KNaCuAs (Ama2) / DFT (LDA) / highest zone-centre vibration of the computed cell 302.4 cm⁻¹
Sb2ScAlO6 (R3m), +0.75% shear, axes [1-100] and [0001] / DFT-PBEsol (remark: without LO-TO splitting) / highest zone-center phonon 745 cm⁻¹
YIn2AlN4 (Cmmm) / DFT-PBEsol (remark: doubtful: two programs disagree under PBEsol) / hole mass (harmonic mean over directions) 0.580 m_e
MgPb2S3 (Immm) / MACE-MPA-0 (machine-learned potential) / volume 24.1 Å³ per atom
ZrAu2Al (P63/mmc) / EAM (force field) / bulk modulus 96 GPa
TiIrSi2 (Pmc21) / PET-OMat-S (machine-learned potential) (remark: without LO-TO splitting) / highest zone-center phonon 467 cm⁻¹
MgZn4SeTe4 (Imm2), -2.4% axial strain in the [001] direction / DFT-PBEsol / computed smallest direct gap 1.286 eV
MgZn5S6 (Pmm2) / DFT (r2SCAN) / formation energy -1.10 eV per atom
platinum disulphide (PtS2) (P63mc), ε_biax = +1.6% in the (0001) plane / PBEsol on HSE06 bands+SOC / electron mobility at 300 K (mean over directions) 559.5 cm²/(V s) / electron mobility at 300 K (in the strained plane, on average) 590.7 cm²/(V s) / electron mobility at 300 K (normal to the strained plane) 497.0 cm²/(V s) / hole mobility at 300 K (mean over directions) 54.37 cm²/(V s) / hole mobility at 300 K (in the strained plane, on average) 50.44 cm²/(V s) / hole mobility at 300 K (normal to the strained plane) 62.25 cm²/(V s)
MgAl (Cmcm) / DFT-PBEsol / density of states within about 0.2 eV of the Fermi level 0.425 states/eV per atom / Drude plasma energy (mean over directions) 8.650 eV / resistivity times mean free path, ρλ (mean over directions) 8.223 10⁻¹⁶ Ω m²
Sr4BaS5 (I4/mmm) / hybrid DFT (HSE06) / elastic Debye temperature 314.1 K
TlInF2 (Imma) / HSE12s / computed band gap 2.10 eV
Hf2IrCu (Fm-3m) / sX-LDA / computed band gap 0.00 eV
BaYCa2Pt (P4/mmm) / r2SCAN-L / formation energy -0.46 eV per atom
Ca3NBi (P63/mmc) / r2SCAN+rVV10 / formation energy -1.20 eV per atom
Ti4Ta4CrMo (P-1), ε_biax = -3.6% in the (001) plane / DFT (r2SCAN) / longest distance from Ti to its first shell of neighbours 3.324 Å / strain normal to the (001) plane 3.610 %